Simulation summary

* Mg adatom on a free-standing 1T-TiS2 monolayer with a nearest-neighbour S divacancy across the layer, one vacancy in the top and one in the bottom face, at the relaxed adatom position: r2SCAN+rVV10 (remark: this method missed its lab check) out-of-plane distance from the centre plane of the sheet 2.66 Å
* amorphous HfO2 with 6.7×10¹⁴ OH/cm², reaction C4H10N* + H2O → BuNH2 + OH* at a full inhibitor layer of butylamine (bound by BuNH2 + OH* → C4H10N* + H2O; 4.2 per nm²), lateral cell area 1.19 nm², under 10 Pa of gas: transition-state theory on optB88-vdW//r2SCAN+rVV10 (remark: r2SCAN+rVV10 missed its lab check on layers' densities and losses; a higher saddle may lie on the way; a lower path may exist; an unconfirmed saddle; one patch of a glass that a learned potential made; with estimated vibrations) lg(r_net / s⁻¹) per site, competing pathways excluded, T = 150 °C -0.3, lg(r_net / s⁻¹) per site, competing pathways excluded, T = 250 °C 0.4, lg(r_net / s⁻¹) per site, competing pathways excluded, T = 350 °C 0.9, lg(r_net / s⁻¹) per site, competing pathways excluded, T = 450 °C 1.2
* B-Ta2O5, Bi-for-Ta substitution, Δμi = 0 for all elements, relative to the elemental phases: rev-vdW-DF2 with HSE06 band edges (remark: not checked against measurements) defect formation energy at mid-gap 7.88 eV, ground-state defect charge for EF − EV = Eg/2 -2 e
* NiSi [Pnma], (001) surface, MnP-type structure, axes b < a < c, 16.7 Å slab, cut between atomic planes 0.93 Å apart, with Si outermost on both sides, reconstructed in a cell of 5.11 × 6.69 Å, for the outermost Si atom: r2SCAN meta-GGA Bader effective charge Q 0.44 e, closest Si-Ni contact 2.249 Å
* isolated system of one neutral sulfur atom and one neutral titanium atom, lowest electronic state found, head-on collision, vs. center-of-mass energy: scalar-relativistic CCSD(T) (remark: not checked against measurements) minimum internuclear distance at a collision energy of 1 eV 1.586 Å, minimum internuclear distance at a collision energy of 3 eV 1.528 Å, minimum internuclear distance at a collision energy of 10 eV 1.392 Å, minimum internuclear distance at a collision energy of 30 eV 1.191 Å, minimum internuclear distance at a collision energy of 100 eV 0.928 Å, minimum internuclear distance at a collision energy of 300 eV 0.700 Å
* amorphous InGaZnO4 (cooled at 3 K/ps), Ga atom (bonded to 5 O; 2.92 Å from the defect) at an O vacancy holding one H (charge -1; as H on metal; the missing O was bonded to 3 In; nearest metals In at 1.6 Å, In at 2.1 Å, In at 2.2 Å, Ga at 2.9 Å and Ga at 3.5 Å): HSE06 on r2SCAN geometries (remark: such values missed their lab check; a learned potential made the glass; metals trap two of the electrons, and in HSE06 such forms are almost never as stable as charge +1) C_Q (e²qQ/h) of ⁷¹Ga -15.8 MHz
* OsSi [Pm-3m], Cl on Si's site: r2SCAN meta-GGA (remark: not checked against measurements) relative formation energy of Cl (most stable site = 0) under extreme Os-rich conditions, at which a native defect forms at no energy cost 0.00 eV, relative formation energy of Cl (most stable site = 0) under extreme Si-rich conditions, at which a native defect forms at no energy cost 1.66 eV, E_f − E_f,min for Cl sites at mid-range chemical potentials 0.07 eV
* HfSiO4 [I41/amd], vacancy of O, net spin 0 μB at charge -2 and 1 μB at charge -3: HSE06 hybrid DFT (remark: the spin is unsure; such values missed their lab check) relaxation energy in charge state -2, from the equilibrium geometry of charge state -3 0.92 eV, SHR in charge state -2, from the geometry of charge state -3 19, effective vibrational energy ħΩ of the charge -2 state along the -2/-3 configuration coordinate 38 meV, relaxation energy in charge state -3, from the equilibrium geometry of charge state -2 0.84 eV, SHR in charge state -3, from the geometry of charge state -2 17, effective vibrational energy ħΩ of the charge -3 state along the -2/-3 configuration coordinate 38 meV
* Hf0.5Zr0.5O2:Mg (Pca2₁, 6.25% cation-site substitution, 3.12% of O sites vacant for charge balance), Hf15Zr15Mg2O62 SQS (one configuration), (001) film, in-plane strain 0% biaxial, single domain, long axis labelled 1, polarization axis labelled 3 with its sense taken from the fluorite parent: r2SCAN meta-GGA (remark: not checked against measurements) out-of-plane d33,f of a substrate-clamped film -1.69 pm/V
* the Σ5 (310)[001] symmetric tilt grain boundary in rock-salt TiC: PBEsol + Landauer transport (remark: the same calculation in r2SCAN missed its lab check on pure metals' clean boundaries) area-normalized resistance 23.5 fΩ m², electron reflection coefficient R (mean) 88.1 %, G/A (Landauer) 0.03742 ×10¹⁵ S/m²
* wurtzite GaN with Gd on 8.33% of the cation sites, (0001) film at -1% biaxial strain, one quasi-random Ga44Gd4N48 cell, uniform polarization reversal through the layered hexagonal structure: DFT-LDA (remark: the same calculation in r2SCAN+rVV10 missed its lab check; real films switch at far lower fields) theoretical intrinsic coercivity from the steepest slope of the polarization-reversal path, forward 45.9 MV/cm, backward-switching intrinsic Ec, from the steepest gradient of the energy–polarization path 45.8 MV/cm
* reaction Mo((CH3)3CN)2(N(CH3)2)2* + H* → Mo((CH3)3CN)2(N(CH3)2)* + HN(CH3)2* on Si-terminated tetragonal MoSi2(112): optB88-vdW//rev-vdW-DF2 (remark: the same calculation in rev-vdW-DF2 missed its lab check; the barrier may be far too high, as the path may not begin at the reactant's lowest pose) reaction barrier referenced to the separately adsorbed reactants 1.68 eV